We ran HSE06 on NiPt3Te4 (Fmmm) (+3% biaxial strain in the (001) plane) and found that its theoretical band gap Eg is 0.00 eV.
When rhombohedral Cd3MnTe4 (No. 160) (opposite spins on successive (0001) layers) is calculated with TASK, the highest spin magnetic moment among all atomic sites is 4.565 Bohr magnetons.
When CO2 (Cmce) (at 1 GPa) is calculated with r2SCAN+rVV10, the directional harmonic mean hole mass ⟨1/mh*⟩⁻¹ is 2.455 mₑ.
We ran PBEsol+DMFT on CrNi6P (P4/mmm) and found that its highest long-lived on-site d-electron moment in the paramagnetic (PM) phase is 2.979 Bohr magnetons and its maximum instantaneous local moment of a d shell is 3.373 Bohr magnetons.
We ran PBEsol on Cu2Ga2S3Te (C2) and found that its CBM effective mass is 0.10 mₑ.
When tetragonal Pd5Ag2Te (No. 107) (uniaxial strain ε = +2.4% along [001]) is calculated with SevenNet-0 (machine-learned potential), the strain energy Es is 1.641 meV atom⁻¹ and the uniaxial stress (tension positive) is 1.239 GPa.
When NiFe (Pm-3m) is calculated with r2SCAN+rVV10 (remark: doubtful: it includes the strain energy of another functional's geometry), the relative energy E_rel (reference: P42/mmc structure) is 125.8 meV atom⁻¹.
When tetragonal MgCdPbHgSe4 (No. 82) (pressure: 1.5 GPa) is calculated with HSE06, the volume per atom is 30.0 Å³ per atom.
When Sn2As3O10 (Cm) is calculated with r²SCAN, the electronic density of states near the Fermi level (within about 0.4 eV) is 0.186 states/eV per atom.
When monoclinic ordered In0.625Ga0.375S (No. 6) is calculated with PBEsol, the volume per atom is 21.7 Å³ per atom.
We ran PBEsol on tetragonal Zn5CrNi2O8 (No. 123) and found that its bulk modulus B0 is 185 GPa.
When Mo2CrPdN (P4/mmm) is calculated with HSE06 (remark: doubtful), the magnetization M is 0.21 Bohr magnetons per atom.